First-principles data

amorphous In-Ga-Zn oxide (In:Ga:Zn = 1:2:1), O atom (neighbours Ga at 1.84 Å (which has 4 O), Zn at 1.92 Å (4 O), In at 2.06 Å (5 O); 2.42 Å from the defect) at interstitial H (charge 0; as H on metal; nearest metals Zn at 1.8 Å, Ga at 2.5 Å, Ga at 2.9 Å, Ga at 3.0 Å and Ga at 3.1 Å) / HSE06 on r2SCAN geometries (remark: a learned potential made the glass; this form is never the stable one in HSE06) / s-orbital spin population in the atom's PAW sphere 0.005 electrons / p-electron spin moment of the atom within its PAW sphere 0.054 electrons
amorphous phase of In-Ga-Zn-O with 1:4:1 cation stoichiometry, H atom (no metal; nearest O at 2.22 and 2.25 Å; H at 0.771 Å) at an O vacancy holding two H (charge +1; as H2; the missing O was bonded to 3 Ga; nearest metals Ga at 1.9 Å, Ga at 2.4 Å, Ga at 2.8 Å, Ga at 3.0 Å and Ga at 3.2 Å) / LAK on r2SCAN geometries (remark: a learned potential made the glass; this form is never the stable one in HSE06) / s-orbital spin population in the atom's PAW sphere 0.066 electrons
amorphous In-Ga-Zn oxide (In:Ga:Zn = 2:1:2), Ga atom (neighbours O at 1.85, 1.86, 1.89 and 1.89 Å; nearest metal In at 3.02 Å; 2.02 Å from the defect) at an O vacancy (charge +1; the missing O was bonded to 1 In and 2 Ga; nearest metals Ga at 1.6 Å, Ga at 2.0 Å, In at 2.5 Å, Zn at 3.4 Å and Zn at 3.5 Å) / HSE06 on r2SCAN geometries (remark: a learned potential made the glass; the structure isn't a minimum in HSE06; it may ionize in a larger cell; this form is never the stable one in HSE06) / s-orbital spin population in the atom's PAW sphere 0.000 electrons / p-electron spin moment of the atom within its PAW sphere 0.001 electrons / d-projected spin population within the atomic PAW sphere 0.005 electrons
Ga-Zn-O in the amorphous phase (Ga:Zn at. ratio 1:5), Ga atom (neighbours O at 1.84, 1.84 and 1.85 Å; H at 1.73 Å; nearest metal Zn at 2.78 Å; 1.73 Å from the defect) at an O vacancy holding one H (charge 0; as H on metal; the missing O was bonded to 2 Ga and 1 Zn; nearest metals Ga at 1.9 Å, Ga at 2.0 Å, Ga at 2.5 Å, Zn at 2.5 Å and Zn at 3.1 Å) / HSE06 on r2SCAN geometries (remark: a learned potential made the glass; this form is never the stable one in HSE06) / s-orbital spin population in the atom's PAW sphere 0.002 electrons / p-electron spin moment of the atom within its PAW sphere 0.004 electrons / d-projected spin population within the atomic PAW sphere 0.000 electrons